Compound	Space group	Case	Functional	Density of states within about 0.4 eV of the Fermi energy [states/eV per atom]	Spin polarization near EF [%]	net μ_spin per cell [μB]	Largest on-site spin moment [μB]
Fe3Co2Pt3Ni4	#25	Ga substitutional on Ni (next to 4 Fe, 2 Ni and 6 Pt), sublattice concentration 1/16	GAM	0.771	-61.69	65.88	3.223